Formula & Symmetry & System & Functional & Vacuum work function [eV] \\
\hline
La$_{14}$MgIn (100) & #123 & top layer 4 La, then La$_3$In & r2SCAN meta-GGA & 2.94 \\
Ca$_3$Al$_2$Si$_2$ (013) & #71 & top layer Ca, then Al & r2SCAN meta-GGA & 2.64 \\
BaZn2Sn2 & P4/nmm & (001) surface, ending in half a plane of Ba over Zn & r2SCAN meta-GGA & 2.23 \\
Mg$_4$Ir$_7$As$_6$ (110) & #229 & top layer 2 Ir, then 2 As & r2SCAN meta-GGA & 4.83 \\
Mn$_3$Cr$_2$Te$_8$ (10$\bar{1}$0) & #164 & top layer half a layer of Te, then 2 Te and MnCr$_2$ & r²SCAN+rVV10 & 5.18 \\
La$_2$Pd$_4$P$_3$ (101) & #119 & top layer Pd, then P, Pd, P, Pd and P & r2SCAN meta-GGA & 4.71 \\
MnRhGe (101) & #46 & top layer 2 Ge, then Mn & r2SCAN meta-GGA & 4.44 \\
NiAs-type MnSb & P63/mmc & (10-10) surface, ending in Sb over 2 Mn & r2SCAN meta-GGA & 4.64 \\
Zr$_8$Si (110) & #139 & top layer 2 Zr, then Zr & r2SCAN meta-GGA & 4.08 \\
ZrFe4P2 & P42/mnm & (110) surface, ending in Zr2P2 over 2 Fe & r2SCAN meta-GGA & 3.79 \\
Ca$_9$Sn$_3$N$_2$ (10$\bar{1}$0) & #164 & top layer CaSn, then 2 Ca & r2SCAN meta-GGA & 3.49 \\
CaSb$_2$ (001) & #11 & top layer Sb, then Sb & r²SCAN+rVV10 & 4.99 \\